Computed values

| crystal | symmetry | method | remark | result |
|---|---|---|---|---|
| In₂Al₂As₃Sb | Pmm2 | PET-OMat-S (machine-learned potential) | - | volume 28.0 Å^3/atom |
| NbCoMo₄ | Cmm2 | r2SCAN | doubtful: a missing or small moment may come from starting with too little spin, or none; without LO-TO splitting | highest phonon wavenumber at q = 0 (without LO–TO splitting) 271 cm-1 |
| K3LuTa2O8 | P-3m1 | LDA | - | electron effective mass 0.52 m_e |
| YScIn₂N₄ | R-3m | PBEsol | - | θD from elastic constants 530.3 K |